According to DFT-r2SCAN, Ti at the Σ11 (113)[1-10] symmetric tilt grain boundary in bcc Mo (one solute atom per 0.99 nm²) (remark: not checked against measurements) has a FS segregation energy with the solute in its most stable site on either fracture surface, substitutional site in bulk Mo as zero (negative = bound) of -0.04 eV.